DFT results

Q: What does r²SCAN+rVV10 give for monoclinic Zn2P2S6 in C2/m, no. 12?
A: The rms displacement of S along the a axis at 298 K is 0.096 Å, the rms vibrational amplitude of S in the b direction at 298 K is 0.096 Å and the r.m.s. amplitude of thermal vibration of S along the c-axis at T = 298 K is 0.119 Å.

Q: What does r²SCAN+rVV10 give for monoclinic BaAgAuGeS4 in C2, no. 5?
A: The rms displacement of Ag along the a axis at 298 K is 0.200 Å, the rms vibrational amplitude of Ag in the b direction at 298 K is 0.152 Å, the r.m.s. amplitude of thermal vibration of Ag along the c-axis at T = 298 K is 0.144 Å, the rms displacement of Ba along the a axis at 298 K is 0.118 Å, the rms vibrational amplitude of Ba in the b direction at 298 K is 0.109 Å and the r.m.s. amplitude of thermal vibration of Ba along the c-axis at T = 298 K is 0.136 Å.

Q: What does r²SCAN+U give for Fe(SeO4)F in C2/c?
A: The rms displacement of Fe along the a axis at 298 K is 0.075 Å, the rms vibrational amplitude of Fe in the b direction at 298 K is 0.095 Å, the r.m.s. amplitude of thermal vibration of Fe along the c-axis at T = 298 K is 0.071 Å, the rms displacement of Se along the a axis at 298 K is 0.071 Å, the rms vibrational amplitude of Se in the b direction at 298 K is 0.081 Å and the r.m.s. amplitude of thermal vibration of Se along the c-axis at T = 298 K is 0.081 Å.

Q: What does DFT-r2SCAN give for orthorhombic CaZnO2 in Pna21, no. 33?
A: The rms displacement of Ca along the a axis at 298 K is 0.098 Å, the rms vibrational amplitude of Ca in the b direction at 298 K is 0.099 Å, the r.m.s. amplitude of thermal vibration of Ca along the c-axis at T = 298 K is 0.135 Å, the rms displacement of Zn along the a axis at 298 K is 0.097 Å, the rms vibrational amplitude of Zn in the b direction at 298 K is 0.091 Å and the r.m.s. amplitude of thermal vibration of Zn along the c-axis at T = 298 K is 0.104 Å.

Q: What does r²SCAN+rVV10 give for monoclinic BaAg2SiTe2Se2 in C2, no. 5?
A: The rms displacement of Se along the a axis at 298 K is 0.118 Å, the rms vibrational amplitude of Se in the b direction at 298 K is 0.115 Å and the r.m.s. amplitude of thermal vibration of Se along the c-axis at T = 298 K is 0.123 Å.

Task: estimate the DFT-r2SCAN result for triclinic CuAu2PS4 in P1, no. 1.
Answer: rms displacement of P along the a axis at 298 K 0.094 Å, rms vibrational amplitude of P in the b direction at 298 K 0.093 Å, r.m.s. amplitude of thermal vibration of P along the c-axis at T = 298 K 0.098 Å, rms displacement of S along the a axis at 298 K 0.110 Å, rms vibrational amplitude of S in the b direction at 298 K 0.105 Å and r.m.s. amplitude of thermal vibration of S along the c-axis at T = 298 K 0.123 Å

Task: estimate the DFT-r2SCAN result for trigonal Na2PtF6 in P321, no. 150.
Answer: r.m.s. amplitude of thermal vibration of Na along the c-axis at T = 298 K 0.139 Å, rms thermal displacement of Na atoms normal to the c axis at 298 K 0.134 Å, r.m.s. amplitude of thermal vibration of Pt along the c-axis at T = 298 K 0.127 Å, rms thermal displacement of Pt atoms normal to the c axis at 298 K 0.110 Å, r.m.s. amplitude of thermal vibration of F along the c-axis at T = 298 K 0.168 Å and rms thermal displacement of F atoms normal to the c axis at 298 K 0.151 Å

Task: estimate the DFT-r2SCAN result for hexagonal CsV3O6(SeO3)2 in P63, no. 173.
Answer: r.m.s. amplitude of thermal vibration of O along the c-axis at T = 298 K 0.113 Å and rms thermal displacement of O atoms normal to the c axis at 298 K 0.103 Å

Task: estimate the r²SCAN+rVV10 result for orthorhombic MgZnTe2 in Pmn21, no. 31.
Answer: rms displacement of Te along the a axis at 298 K 0.120 Å and rms vibrational amplitude of Te in the b direction at 298 K 0.116 Å

Q: What does DFT-r2SCAN give for orthorhombic Sr2YMnS5 in Cmc21, no. 36?
A: The rms displacement of Mn along the a axis at 298 K is 0.092 Å, the rms vibrational amplitude of Mn in the b direction at 298 K is 0.122 Å, the r.m.s. amplitude of thermal vibration of Mn along the c-axis at T = 298 K is 0.118 Å, the rms displacement of S along the a axis at 298 K is 0.097 Å, the rms vibrational amplitude of S in the b direction at 298 K is 0.119 Å and the r.m.s. amplitude of thermal vibration of S along the c-axis at T = 298 K is 0.116 Å.

Q: What does DFT-r2SCAN give for CuPtWO6 in Pc?
A: The rms displacement of Cu along the a axis at 298 K is 0.074 Å, the rms vibrational amplitude of Cu in the b direction at 298 K is 0.074 Å, the r.m.s. amplitude of thermal vibration of Cu along the c-axis at T = 298 K is 0.061 Å, the rms displacement of Pt along the a axis at 298 K is 0.055 Å, the rms vibrational amplitude of Pt in the b direction at 298 K is 0.055 Å and the r.m.s. amplitude of thermal vibration of Pt along the c-axis at T = 298 K is 0.048 Å.

Q: What does r²SCAN+rVV10 give for monoclinic Mn(SeO4)2 in C2/m, no. 12?
A: The rms displacement of O along the a axis at 298 K is 0.137 Å, the rms vibrational amplitude of O in the b direction at 298 K is 0.168 Å and the r.m.s. amplitude of thermal vibration of O along the c-axis at T = 298 K is 0.114 Å.

Q: What does r²SCAN+rVV10 give for orthorhombic CH3CsN2O in P212121, no. 19?
A: The rms displacement of Cs along the a axis at 298 K is 0.162 Å, the rms vibrational amplitude of Cs in the b direction at 298 K is 0.153 Å, the r.m.s. amplitude of thermal vibration of Cs along the c-axis at T = 298 K is 0.166 Å, the rms displacement of C along the a axis at 298 K is 0.128 Å, the rms vibrational amplitude of C in the b direction at 298 K is 0.138 Å and the r.m.s. amplitude of thermal vibration of C along the c-axis at T = 298 K is 0.139 Å.

Task: estimate the DFT-r2SCAN result for CuAl3Se5 in P1.
Answer: rms displacement of Se along the a axis at 298 K 0.099 Å, rms vibrational amplitude of Se in the b direction at 298 K 0.099 Å and r.m.s. amplitude of thermal vibration of Se along the c-axis at T = 298 K 0.097 Å

Q: What does r²SCAN+U give for monoclinic CoMn2SiO4 in Cm, no. 8?
A: The rms displacement of Si along the a axis at 298 K is 0.085 Å, the rms vibrational amplitude of Si in the b direction at 298 K is 0.071 Å, the r.m.s. amplitude of thermal vibration of Si along the c-axis at T = 298 K is 0.077 Å, the rms displacement of O along the a axis at 298 K is 0.096 Å, the rms vibrational amplitude of O in the b direction at 298 K is 0.092 Å and the r.m.s. amplitude of thermal vibration of O along the c-axis at T = 298 K is 0.096 Å.

Q: What does r²SCAN+rVV10 give for triclinic InSe3 in P1, no. 1?
A: The rms displacement of In along the a axis at 298 K is 0.121 Å, the rms vibrational amplitude of In in the b direction at 298 K is 0.139 Å, the r.m.s. amplitude of thermal vibration of In along the c-axis at T = 298 K is 0.144 Å, the rms displacement of Se along the a axis at 298 K is 0.132 Å, the rms vibrational amplitude of Se in the b direction at 298 K is 0.133 Å and the r.m.s. amplitude of thermal vibration of Se along the c-axis at T = 298 K is 0.131 Å.

Task: estimate the r²SCAN+rVV10 result for VOF3 in Pc.
Answer: rms displacement of V along the a axis at 298 K 0.102 Å, rms vibrational amplitude of V in the b direction at 298 K 0.100 Å, r.m.s. amplitude of thermal vibration of V along the c-axis at T = 298 K 0.090 Å, rms displacement of O along the a axis at 298 K 0.137 Å, rms vibrational amplitude of O in the b direction at 298 K 0.122 Å and r.m.s. amplitude of thermal vibration of O along the c-axis at T = 298 K 0.106 Å

Q: What does r²SCAN+rVV10 give for trigonal BiI3 in P-31m, no. 162?
A: The r.m.s. amplitude of thermal vibration of Bi along the c-axis at T = 298 K is 0.159 Å, the rms thermal displacement of Bi atoms normal to the c axis at 298 K is 0.143 Å and the rms thermal displacement of I atoms normal to the c axis at 298 K is 0.167 Å.

Q: What does DFT-r2SCAN give for Ag3AsO4 in R3c?
A: The r.m.s. amplitude of thermal vibration of Ag along the c-axis at T = 298 K is 0.164 Å, the rms thermal displacement of Ag atoms normal to the c axis at 298 K is 0.170 Å, the r.m.s. amplitude of thermal vibration of As along the c-axis at T = 298 K is 0.108 Å, the rms thermal displacement of As atoms normal to the c axis at 298 K is 0.112 Å, the r.m.s. amplitude of thermal vibration of O along the c-axis at T = 298 K is 0.136 Å and the rms thermal displacement of O atoms normal to the c axis at 298 K is 0.143 Å.

Q: What does DFT-r2SCAN give for triclinic BaLaZnNbO6 in P1, no. 1?
A: The rms displacement of Ba along the a axis at 298 K is 0.075 Å, the rms vibrational amplitude of Ba in the b direction at 298 K is 0.076 Å, the r.m.s. amplitude of thermal vibration of Ba along the c-axis at T = 298 K is 0.075 Å, the rms displacement of La along the a axis at 298 K is 0.084 Å, the rms vibrational amplitude of La in the b direction at 298 K is 0.089 Å and the r.m.s. amplitude of thermal vibration of La along the c-axis at T = 298 K is 0.090 Å.

Task: estimate the r²SCAN+rVV10 result for tetragonal Ag2ScGaSe4 in I-4, no. 82.
Answer: r.m.s. amplitude of thermal vibration of Se along the c-axis at T = 298 K 0.168 Å and rms thermal displacement of Se atoms normal to the c axis at 298 K 0.154 Å

Task: estimate the DFT-r2SCAN result for monoclinic Pb3TiO5 in P21, no. 4.
Answer: rms displacement of Pb along the a axis at 298 K 0.112 Å, rms vibrational amplitude of Pb in the b direction at 298 K 0.108 Å, r.m.s. amplitude of thermal vibration of Pb along the c-axis at T = 298 K 0.119 Å, rms displacement of Ti along the a axis at 298 K 0.088 Å, rms vibrational amplitude of Ti in the b direction at 298 K 0.103 Å and r.m.s. amplitude of thermal vibration of Ti along the c-axis at T = 298 K 0.086 Å

Task: estimate the DFT-r2SCAN result for orthorhombic CuAuIn2S4 in Fmm2, no. 42.
Answer: rms displacement of Cu along the a axis at 298 K 0.150 Å, rms vibrational amplitude of Cu in the b direction at 298 K 0.138 Å, r.m.s. amplitude of thermal vibration of Cu along the c-axis at T = 298 K 0.139 Å, rms displacement of Au along the a axis at 298 K 0.115 Å, rms vibrational amplitude of Au in the b direction at 298 K 0.146 Å and r.m.s. amplitude of thermal vibration of Au along the c-axis at T = 298 K 0.144 Å

Task: estimate the r²SCAN+rVV10 result for rhombohedral BiInS2 in R3m, no. 160.
Answer: r.m.s. amplitude of thermal vibration of Bi along the c-axis at T = 298 K 0.128 Å, rms thermal displacement of Bi atoms normal to the c axis at 298 K 0.102 Å, r.m.s. amplitude of thermal vibration of In along the c-axis at T = 298 K 0.151 Å, rms thermal displacement of In atoms normal to the c axis at 298 K 0.158 Å, r.m.s. amplitude of thermal vibration of S along the c-axis at T = 298 K 0.124 Å and rms thermal displacement of S atoms normal to the c axis at 298 K 0.108 Å